Calculated properties

the Bethe-Salpeter equation (on r2SCAN's bands) gives Cd2V2O7 in C2/m a BSE-calculated electron–hole binding energy of the lowest-lying spin-singlet exciton of 1.243 eV, an energy separation from S1 to the first bright excitonic state of 0.000 meV, a first bright exciton's total oscillator strength of 0.13 per nm³ and a singlet–triplet exchange splitting of the lowest exciton of 131.9 meV.

r2SCAN+rVV10 predicts that tetragonal BaCd3O4 in I-42m, tetragonal has a calculated electronic band gap of 0.71 eV.

DFT (r2SCAN) predicts that tetragonal RaIn2Ga2 in I4/mmm, tetragonal has a net spin moment of 0.00 μ_B/atom.

DFT (r2SCAN) gives cubic Cs2LiTlF6 in Fm-3m, cubic a frequency of the most intense infrared-active mode of 176 1/cm, an IIR of the most intense line of 1229 km/mol per formula unit, a volume-normalized sum of all IR mode intensities of 13.97 km/mol per Å³, an IR intensity ratio I_max/ΣI of 52 % and a maximum zone-center phonon frequency without the nonanalytic correction of 431 1/cm.

r2SCAN, for the best-conducting or the mean polarisation predicts that Y2InGe2 in P4/mbm has an Epl of the lowest plasmon mode (best-conducting or average polarization) of 14.35 eV.

DFT-PBEsol gives CaPdCuGe2 in I-4m2 a formation energy per atom of -0.57 eV per atom.

hybrid DFT (HSE06) predicts that RbMoOCl5 in Imm2 has a calculated smallest direct band-gap energy Eg,dir of 1.40 eV.

DFT (r2SCAN) gives Ca5N in P-3m1 a volume per atom of 32.5 Å^3/atom.

r2SCAN+D4 gives monoclinic YTeBr in P2_1/m, monoclinic a formation energy per atom of -1.85 eV per atom.

DFT (r2SCAN) gives orthorhombic Ce2IrN3 in Immm, orthorhombic (remark: the magnetic order is undecided) a maximum local magnetic moment of 0.33 Bohr magnetons, a saturation magnetic polarisation Js of 0.11 T, a spin polarization ratio at the Fermi energy (absolute value) of 53 % and a magnetic energy difference ΔE = E_other − EFM (lowest-energy other order) of 1.9 meV per magnetic atom.

a fit to the RPA's screening (on r2SCAN's bands) gives monoclinic InGa3AsP3 in Cm, monoclinic a range-separation parameter μ of 1.22 Å⁻¹.

hybrid DFT (HSE06) gives trigonal TiSnO3 in P-31m, trigonal a calculated smallest direct band-gap energy Eg,dir of 3.35 eV.

DD-r2SCANH with spin-orbit coupling gives triclinic ScTe2O5Cl in P-1, triclinic an Eg^dir − Eg (DD-r2SCANH) of 0.09 eV.

r2SCAN+rVV10 gives tetragonal Na2CaPdBi4 in P4/nmm, tetragonal a spin polarization of the current (negative for minority spin) of 0.0 %, a root-mean-square Fermi speed ⟨v_F²⟩^(1/2) of 10.16 10⁵ m/s, a lowest intraband plasma frequency over all polarization directions of 2.08 eV, a resistivity × mean free path (ρλ) of 15.0 10⁻¹⁶ Ω m², a best-axis ρλ product of 10.7 10⁻¹⁶ Ω m² and a product of bulk resistivity and mean free path along the least favourable axis of 72.8 10⁻¹⁶ Ω m².

DFT (r2SCAN) gives monoclinic MgPH in C2, monoclinic (remark: without LO-TO splitting) a highest optical phonon frequency at Γ of 2387 1/cm.

DFT (r2SCAN) gives monoclinic Ta2N3 in C2/m, monoclinic a ρ of 11.18 g/cm3, a crystal binding energy relative to isolated atoms of 7.19 eV per atom and a DOS at EF of 0.243 per eV per atom.

DFT (r2SCAN) predicts that triclinic FeSi4P4 in P1, triclinic (remark: without LO-TO splitting) has a highest optical phonon frequency at Γ of 524 1/cm.

PBEsol, harmonic predicts that tetragonal NaMgP in P4/nmm, tetragonal (element: Na, at: M) has a lowest zone-centre optic phonon wavenumber calculated with PBEsol (negative when imaginary) of 85 1/cm, a PBEsol maximum zone-center phonon frequency without the nonanalytic term of 358 1/cm, a min ωph(q) over cell-doubling q (PBEsol, < 0 if imaginary) of 47 1/cm, a largest imaginary phonon frequency from PBEsol (shown as negative, 0 if none) of 0 1/cm, a highest phonon frequency calculated with PBEsol of 378 1/cm and an average phonon frequency (PBEsol) of 200 1/cm.

r2SCAN+rVV10 predicts that orthorhombic InOCl in Pmmn, orthorhombic has a wavenumber of the softest optical phonon of 78 1/cm, a maximum phonon frequency ω_max at Γ (with NAC) of 641 1/cm and a summed width of the hyperbolic frequency windows of 341 1/cm.

r2SCAN+rVV10, averaged at 300 K gives cubic ZrCoBi in F-43m, cubic an average hole effective mass of 1.26 m₀.

DFT (r2SCAN) gives hexagonal Nb4SnSiC2 in P-6m2, hexagonal a volume per atom of 14.9 Å^3/atom.

DFT (r2SCAN) predicts that hexagonal Rb2PbF6 in P6_3mc, hexagonal has a volume per atom of 18.1 Å^3/atom.

r2SCAN+rVV10 gives hexagonal TlBiSb in P6_3/mmc, hexagonal a formation energy per atom of 0.04 eV per atom.

r2SCAN+D4 predicts that BiCl3 in R-3 has a formation energy per atom of -1.19 eV per atom. As measured, BiCl3 (phase not stated) has a formation enthalpy of -379.1 kJ/mol (298 K).

r2SCAN+rVV10 predicts that monoclinic CsHfIO6 in P2/c, monoclinic has a wavenumber of the softest optical phonon of 34 1/cm and a maximum phonon frequency ω_max at Γ (with NAC) of 897 1/cm.

hybrid DFT (HSE06) predicts that cubic AcGaO3 in Pm-3m, cubic has a net spin moment of 0.00 μ_B/atom.

DFT-PBE gives tetragonal Sr5HgGe2 in I4/mcm, tetragonal a spin polarization of the current (negative for minority spin) of 0.0 %.

DFT-PBEsol gives orthorhombic KBa2Ge2Cl in Cmmm, orthorhombic a resistivity ρ at 300 K of 68.2 μΩ·cm.

optB86b-vdW gives tetragonal KTlCl2 in P4/nmm, tetragonal a net spin moment of 0.00 μ_B/atom.

DFT (r2SCAN) gives orthorhombic perovskite BaCeO3 in Pnma, orthorhombic a ρ of 6.30 g/cm3, an E_hull (compound itself excluded from the hull) of -39 meV/atom and a crystal binding energy relative to isolated atoms of 6.33 eV per atom. As measured, it has a density of 6.355 g/cm³ (perovskite type, X-ray cell volume).

r2SCAN+rVV10 predicts that tetragonal Cs2MgI2Cl2 in I4/mmm, tetragonal has a calculated Kane energy EP of the lowest direct interband transition of 0.93 eV.

HSE06+D3 gives KGeF3 in P21/m a volume per atom of 17.9 Å^3/atom.